DFT results

Calculations on a silicon substitutional on gold in AuAl$_2$ (purple gold) (space group Fm$\bar{3}$m, #225) (chemical-potential range limited by precipitation of the pure elements or by vacancies forming spontaneously, without other compounds as competing phases) with PBEsol on r²SCAN geometries (remark: not checked against measurements) yield a solution energy of Si under Au-rich conditions, relative to bulk Si of 1.43 eV and a solution energy of Si under Al-rich conditions, relative to bulk Si of 0.07 eV. With r²SCAN+rVV10 on r²SCAN geometries, we obtain for an extra Ni atom in amorphous SiOₓ with x = 1.75 (q = +3, E$_F$ = E$_g$/2 above the VBM, average of the lowest-energy sites of all cells) (remark: not checked against measurements; the glass is a bond-switching model; charge or spin leaves the guest in some cells; an electronic state is unsure) an E$_{sol}$ vs. bulk Ni of 8.70 eV and a dissolution energy with respect to a free Ni atom of 3.85 eV. With RPBE on r²SCAN geometries, we obtain for interstitial Ir in Ta (space group Im-3m) (remark: not checked against measurements) an Ir defect formation energy (reference: elemental bulk Ir) of 2.52 eV. Calculations on a gold substitutional on tantalum in N2 Ta1 Ti1 (space group I4$_1$/amd, #141) (ordered alloy) with RPBE on r²SCAN geometries (remark: not checked against measurements) yield a dissolution energy of Au with elemental bulk Au and Ta as reference states of 5.47 eV. Calculations on a silver substitutional on titanium in Ru1 Ti1 (space group Pm$\bar{3}$m, #221) with PBEsol on r²SCAN geometries (remark: not checked against measurements; may not be converged with the cell's size) yield a dissolution energy of Ag with elemental bulk Ag and Ti as reference states of 2.52 eV. With PBEsol on r²SCAN geometries, we obtain for an extra In atom in amorphous W4N (relaxed from the largest voids, mean over sites) (remark: not checked against measurements; a learned potential made the glass; an estimate, as the glass settled further at some sites) an E$_{sol}$ vs. bulk In of 1.58 eV. Calculations on a rhodium substitutional on tantalum in TaB$_2$ (tantalum diboride) (space group P6/mmm, #191) with RPBE on r²SCAN geometries (remark: not checked against measurements) yield a dissolution energy of Rh with elemental bulk Rh and Ta as reference states of 1.59 eV. Calculations on an interstitial nitrogen atom in TiB$_2$ (titanium diboride) (space group P6/mmm, #191) (preferred site, N adjacent to 2 B, host B shifted off lattice positions, N from NH$_3$ with H$_2$ evolution) with r2SCAN meta-GGA (remark: not checked against measurements) yield a solution energy without ZPE correction of 5.64 eV and a solution energy E$_{sol}$ including zero-point energy of 5.25 eV. With r²SCAN+rVV10, we obtain for one CH4 molecule in amorphous GeS2 (at one cell's lowest site, centred 3.28 Å from the nearest atom of the undisturbed glass, closest contact H to S 2.98 Å) (remark: not checked against measurements; a learned potential made the glass) a solution energy E$_{sol}$ (gas-phase reference, negative = bound) of -0.29 eV and a zero-point energy (ZPE) contribution to the energy of solution of 0.05 eV. With HSE06 on r²SCAN geometries, we obtain for interstitial W in amorphous Ga$_2$O$_3$ (q = +5, E$_F$ = E$_g$/2 above the VBM, average of the lowest-energy sites of all cells) (remark: not checked against measurements; a learned potential made the glass; charge or spin leaves the guest in some cells) a dissolution energy with respect to a free W atom of -11.16 eV. Calculations on Zn on Si's site in RhSi (space group Pnma) with r2SCAN meta-GGA (remark: not checked against measurements) yield a dissolution energy of Zn with elemental bulk Zn and Si as reference states of 1.42 eV. Calculations on chlorine trapped by the boron vacancy in NbB$_2$ (niobium diboride) (space group P6/mmm, #191) (Cl adjacent to 1 B, relative to the vacancy-free host and Cl$_2$ gas, pure B as reservoir for the removed B) with r²SCAN+rVV10 on rescaled r²SCAN geometries (remark: not checked against measurements; the real crystal is probably full of vacancies, unlike this ideal one) yield a solution energy without ZPE correction of 7.97 eV and a dissolution energy with r2SCAN zero-point correction of 8.01 eV. Calculations on a chromium substitutional on titanium in TiSi (titanium monosilicide) (space group Pnma, #62) (chemical-potential range limited by precipitation of the pure elements or by vacancies forming spontaneously, without other compounds as competing phases) with RPBE on r²SCAN geometries (remark: not checked against measurements) yield a solution energy of Cr under Ti-rich conditions, relative to bulk Cr of 1.69 eV and a solution energy of Cr under Si-rich conditions, relative to bulk Cr of 0.22 eV. Calculations on an osmium substitutional on aluminum in CuAl$_2$ (copper dialuminide) (space group I4/mcm, #140) with PBEsol on r²SCAN geometries (remark: not checked against measurements) yield a dissolution energy of Os with elemental bulk Os and Al as reference states of 0.83 eV. With r²SCAN+rVV10 on rescaled r²SCAN geometries, we obtain for an interstitial phosphorus atom in Al1 Mo3 (space group Pm$\bar{3}$n, #223) (lowest-energy site, P coordinated by 3 Mo and 2 Al, host Mo atoms pushed off their lattice sites, referenced to P2 gas) (remark: not checked against measurements) a solution energy without ZPE correction of 3.25 eV and a dissolution energy with r2SCAN zero-point correction of 3.30 eV. Calculations on interstitial Mo in amorphous Y$_2$Si$_2$O$_7$ (q = +2, E$_F$ = E$_g$/2 above the VBM, average of the lowest-energy sites of all cells) with r²SCAN+rVV10 on r²SCAN geometries (remark: not checked against measurements; a learned potential made the glass) yield an E$_{sol}$ vs. bulk Mo of 2.20 eV and a dissolution energy with respect to a free Mo atom of -3.79 eV. With r2SCAN meta-GGA, we obtain for Si on Nb's site in Nb4N3 (space group I4/mmm) (the lowest of the inequivalent sites) (remark: not checked against measurements) a dissolution energy of Si with elemental bulk Si and Nb as reference states of 3.12 eV. Calculations on He trapped at a vacancy of Hf in HfN (space group Fm-3m) (He next to 6 N, including the vacancy's formation, He taken from He gas, removed Hf referred to the pure element) with r2SCAN meta-GGA (remark: not checked against measurements) yield a solution energy without ZPE correction of 2.03 eV and a solution energy E$_{sol}$ including zero-point energy of 2.12 eV. Calculations on interstitial Mg in Ta2AlC (space group P63/mmc) with RPBE on r²SCAN geometries (remark: not checked against measurements; it pushes an atom of Al off its site) yield a Mg defect formation energy (reference: elemental bulk Mg) of 2.94 eV. With optB86b-vdW on r²SCAN geometries, we obtain for Pd on Ir's site in IrAl (space group Pm-3m) (remark: not checked against measurements) a dissolution energy of Pd with elemental bulk Pd and Ir as reference states of 0.39 eV. With optB86b-vdW on r²SCAN geometries, we obtain for a copper substitutional on rhodium in RhAl (rhodium aluminide) (space group Pm$\bar{3}$m, #221) (chemical-potential range limited by precipitation of the pure elements or by vacancies forming spontaneously, without other compounds as competing phases) (remark: not checked against measurements) a solution energy of Cu under Rh-rich conditions, relative to bulk Cu of 1.90 eV and a solution energy of Cu under Al-rich conditions, relative to bulk Cu of 0.17 eV. With RPBE on rescaled r²SCAN geometries, we obtain for helium trapped by the silicon vacancy in Mo$_3$Si (trimolybdenum silicide) (space group Pm$\bar{3}$n, #223) (He next to 2 Mo and 4 Si, one Mo moved onto an Si site, vacancy formation included, He gas and elemental Si references) (remark: not checked against measurements) a solution energy without ZPE correction of 5.85 eV and a dissolution energy with r2SCAN zero-point correction of 5.94 eV. Calculations on an iridium substitutional on vanadium in VN (vanadium mononitride) (space group P$\bar{6}$m2, #187) (chemical-potential range limited by precipitation of the pure elements or by vacancies forming spontaneously, without other compounds as competing phases) with optB86b-vdW on r²SCAN geometries (remark: not checked against measurements) yield a solution energy of Ir under V-rich conditions, relative to bulk Ir of 5.05 eV and a solution energy of Ir under N-rich conditions, relative to bulk Ir of 2.32 eV. With RPBE on r²SCAN geometries, we obtain for a titanium substitutional on scandium in Al1 Sc1 (space group Pm$\bar{3}$m, #221) (remark: not checked against measurements) a dissolution energy of Ti with elemental bulk Ti and Sc as reference states of 0.54 eV. With optB86b-vdW on r²SCAN geometries, we obtain for an interstitial beryllium atom in Pd$_2$Si (dipalladium silicide) (space group P$\bar{6}$2m, #189) (remark: not checked against measurements) a Be defect formation energy (reference: elemental bulk Be) of -0.10 eV. With RPBE on r²SCAN geometries, we obtain for a substitutional iridium dopant in W (wolfram) (space group Im$\bar{3}$m, #229) (remark: not checked against measurements) an Ir defect formation energy (reference: elemental bulk Ir) of 0.75 eV. Calculations on an Ru atom inserted into amorphous SiBCN containing 8% H (q = +1, E$_F$ = E$_g$/2 above the VBM, average of the lowest-energy sites of all cells) with r²SCAN+rVV10 on r²SCAN geometries (remark: not checked against measurements; the glass is a bond-switching model; the guest binds to a flaw of the glass in some cells; the glass settled further in some cells; charge or spin leaves the guest in some cells) yield an E$_{sol}$ vs. bulk Ru of 1.87 eV. Calculations on the B–vacancy complex in Zr (zirconium) (space group P6$_3$/mmc, #194) (B coordination: 6 Zr, incl. E$_f$(vacancy), B source: B$_2$H$_6$, H$_2$ released) with PBEsol on rescaled r²SCAN geometries (remark: not checked against measurements; a site further from the vacancy may bind it more) yield a solution energy without ZPE correction of 1.83 eV and a dissolution energy with r2SCAN zero-point correction of 1.49 eV. Calculations on an interstitial helium atom in ZrSi$_2$ (zirconium disilicide) (space group Cmcm, #63) (most favorable site, He coordination: 5 Si, reference state: He(g)) with PBEsol on rescaled r²SCAN geometries (remark: not checked against measurements) yield a solution energy without ZPE correction of 2.99 eV and a dissolution energy with r2SCAN zero-point correction of 3.11 eV. Calculations on a palladium substitutional on ruthenium in RuSi (ruthenium monosilicide) (space group Pm$\bar{3}$m, #221) with r2SCAN meta-GGA (remark: not checked against measurements; may not be converged with the cell's size) yield a dissolution energy of Pd with elemental bulk Pd and Ru as reference states of 1.75 eV. With r2SCAN meta-GGA, we obtain for a scandium substitutional on silicon in NiSi (nickel monosilicide) (space group Pnma, #62) (chemical-potential range limited by precipitation of the pure elements or by vacancies forming spontaneously, without other compounds as competing phases) (remark: not checked against measurements) a solution energy of Sc under Ni-rich conditions, relative to bulk Sc of -0.85 eV and a solution energy of Sc under Si-rich conditions, relative to bulk Sc of 0.09 eV. With optB86b-vdW on r²SCAN geometries, we obtain for interstitial Ru in Ta5N6 (space group P63/mcm) (remark: not checked against measurements) a Ru defect formation energy (reference: elemental bulk Ru) of 4.07 eV.